Calculated properties

Crystal	System	Method	Remark	ΔE_ads of the co-adsorbed reactant pair (negative if favorable) [eV]	Relative energy of the separated products (separated reactants = 0) [eV]	Final-state energy relative to the separated reactants (products still adsorbed) [eV]	Combined desorption energy of the two volatile products [eV]
amorphous SiO2 with 4.1 F per nm²	etch step (*O)SiF3 + HF(g) + H2O(g) → *OH + H2O(g) + SiF4(g) (HF breaking the last Si-O back bond, with H2O as the proton's relay; once the site has reacted with 2 HF), at the Si that starts bonded to F at 1.56, F at 1.57, F at 1.57 and O at 1.60 Å, whose 1.60 Å bond breaks, 1.45 nm² cell	HSE06-D3(BJ)//r²SCAN+rVV10 with a ωB97M-V cluster correction	not checked against measurements; one patch of a glass that a learned potential made; one site of one small amorphous model; the surface is metastable, as it has a lower form	-1.07	0.02	-0.84	0.87